Calculated properties

HSE06+D3(BJ) gives AsGeTe2Zr2 (P-4m2) a density of states within about 0.2 eV of the Fermi energy of 0.236 states/eV per atom.
BEEF-vdW predicts that C4Fe4U (I4/m) has a density of states within about 0.2 eV of the Fermi energy of 0.869 states/eV per atom, a spin polarization near E_F of 39.64 % and a highest spin moment of any atom of 1.159 μ_B.
TASK gives Al2Fe3Si (P-3m1) (biaxially strained by +2% in the (0001) plane) (remark: doubtful: the run may have ended in a false, metastable or unconverged electronic or spin state) a density of states within about 0.2 eV of the Fermi energy of 1.088 states/eV per atom, a spin polarization near E_F of -66.79 % and a highest spin moment of any atom of 2.036 μ_B.
DFT-PBEsol predicts that GeRu2 (P63/mmc) has a density of states within about 0.2 eV of the Fermi energy of 1.334 states/eV per atom, a spin polarization near E_F of -34.65 % and a highest spin moment of any atom of 0.577 μ_B.
DFT-r2SCAN gives Al4Au3Co (P-3m1) a density of states within about 0.2 eV of the Fermi energy of 0.472 states/eV per atom.
DFT-r2SCAN gives Pt2Al3 (P-3m1) (-1% uniaxial strain along [11-20]) a density of states within about 0.2 eV of the Fermi energy of 0.164 states/eV per atom, an E(ε) − E(0) of 1.041 meV atom⁻¹ and a uniaxial tensile stress (negative in compression) of -2.068 GPa.
DFT-PBEsol predicts that Ru5Ir2Ni (R-3m) has a density of states within about 0.2 eV of the Fermi energy of 1.499 states/eV per atom.
DFT-HSE06 predicts that Co5Fe2Ni (I4/mmm) (uniaxial strain ε = -2% along [001]) (remark: doubtful: the cells may be in different spin or electronic states, so their differences needn't come from the stated change) has a density of states within about 0.2 eV of the Fermi energy of 0.432 states/eV per atom, a spin polarization near E_F of -49.32 % and a highest spin moment of any atom of 3.189 μ_B.